Simulation summary

rubidium actinium yttrium telluride Rb$_{2}$AcYTe$_{4}$ [#10]; PET-MAD-S 1.6 (machine-learned potential); enthalpy of formation: -1.69 eV per atom
magnesium scandium tungsten oxide Mg$_{2}$ScWO$_{6}$ [#146]; GGA-PBEsol; mean density of states in a window of roughly ±0.4 eV centred on E$_{F}$: 0.537 states/eV per atom; G$_{H}$: 81.63 GPa; Young's modulus (Voigt–Reuss–Hill average): 211.1 GPa; elastic stiffness coefficient c$_{11}$: 287.2 GPa; elastic stiffness coefficient c$_{12}$: 126.4 GPa; elastic stiffness coefficient c$_{13}$: 111.0 GPa
LaAgPt2In2 [Cccm]; r²SCAN+SOC; average volume per atom: 21.3 Å3/atom
ZnLa2VO6 [R-3]; r²SCAN+D3(BJ); net magnetic moment μ: 0.10 μB/atom
lithium copper scandium sulfide LiCuSc$_{2}$S$_{4}$ [#121], on the lattice of LiCuSc2Se4; GGA-PBEsol; minimum optical phonon frequency ω$_{min}$ at the Γ point (imaginary modes negative): 83.18 1/cm
Ge$_{3}$Si [#115]; GGA-PBEsol (remark: doubtful: the gap is so narrow that the bands may be inverted); reciprocal of the direction-averaged inverse hole effective mass: 0.086 m₀
Ta$_{4}$Mo intermetallic [#166], +0.75% uniaxial strain along [11-20]; GGA-PBEsol; mean density of states in a window of roughly ±0.2 eV centred on E$_{F}$: 1.047 states/eV per atom; strain energy: 0.564 meV/atom; uniaxial stress (+ tensile, − compressive): 1.324 GPa
Sr$_{6}$SnSiO$_{2}$ [#225]; PBEsol+D3(BJ); θ$_{D}$ from elastic constants: 351.8 K
scheelite-type ScVO$_{4}$ [#88], -0.75% biaxial strain in the (001) plane; vdW-DF2; strain energy: 1.123 meV/atom; mean in-plane normal stress in the tension-positive convention: -2.158 GPa
yttrium hafnium niobium germanide YHfNb$_{2}$Ge$_{2}$ [#99]; r2SCAN meta-GGA; average volume per atom: 19.7 Å3/atom
MgScTa intermetallic [#156]; HSE12; mean density of states in a window of roughly ±0.2 eV centred on E$_{F}$: 0.323 states/eV per atom; average band velocity magnitude at E$_{F}$: 4.831 10⁵ m/s; G$_{H}$: 42.98 GPa; Young's modulus (Voigt–Reuss–Hill average): 110.8 GPa; elastic stiffness coefficient c$_{11}$: 180.4 GPa; elastic stiffness coefficient c$_{12}$: 74.10 GPa
scandium indium aluminum nitride Sc$_{2}$InAl$_{2}$N$_{5}$ [#166], -3.6% biaxial strain in the (0001) plane; GGA-PBEsol; minimum optical phonon frequency ω$_{min}$ at the Γ point (imaginary modes negative): 105.9 1/cm; lattice thermal conductivity at 300 K, averaged over x, y and z: 21.46 W/m·K; lattice thermal conductivity κ$_{⊥}$ (normal to c) at 300 K: 26.75 W/m·K; c-axis phonon thermal conductivity κ$_{ph}$ at T = 300 K: 10.88 W/m·K; average lattice thermal conductivity of the isotopically pure crystal at 300 K: 21.48 W/m·K
Cs4SeTe [R-3m]; DD-r²SCANH; theoretical E$_{gap}$: 3.48 eV
potassium lithium oxide KLiO [#129]; DFT-LDA (remark: doubtful); reciprocal of the direction-averaged inverse hole effective mass: 1.984 m₀
BaAu2SiSe4 [I222]; GGA-PBEsol; K$_{0}$: 33 GPa
Be$_{2}$TeS [#10]; DFT-LDA (remark: doubtful); reciprocal of the direction-averaged inverse hole effective mass: 0.383 m₀
lithium nickel telluride LiNiTe$_{2}$ [#166]; SevenNet-l3i5 (machine-learned potential); G$_{H}$: 13.83 GPa; Young's modulus (Voigt–Reuss–Hill average): 37.18 GPa; elastic stiffness coefficient c$_{11}$: 67.32 GPa; elastic stiffness coefficient c$_{12}$: 33.40 GPa; elastic stiffness coefficient c$_{13}$: 30.48 GPa; elastic stiffness coefficient c$_{33}$: 44.58 GPa
magnesium cadmium zinc telluride MgCdZn$_{2}$Te$_{4}$ [#111]; GGA-PBEsol (remark: doubtful); relative permittivity ε$_{r}$ (electronic contribution, averaged over directions): 8.043
strontium cadmium silicide Sr$_{2}$CdSi [#38]; r2SCAN meta-GGA; average volume per atom: 31.9 Å3/atom
calcium yttrium phosphide CaY$_{2}$P [#166]; HSE06 hybrid DFT; theoretical E$_{gap}$: 0.00 eV
magnesium vanadium iodide Mg$_{2}$VI$_{6}$ [#162]; rev-vdW-DF2 (remark: doubtful); reciprocal of the direction-averaged inverse hole effective mass: 2.095 m₀
NaYOsH6 [F-43m]; HLE16 (remark: doubtful); reciprocal of the direction-averaged inverse hole effective mass: 7.464 m₀
MoRh intermetallic [#123]; MACE-MPA-0 (machine-learned potential) (remark: without LO-TO splitting); ω$_{max}$(Γ): 175 1/cm
Ta$_{4}$SiCN$_{2}$ [#25]; HSE06 hybrid DFT; average volume per atom: 12.3 Å3/atom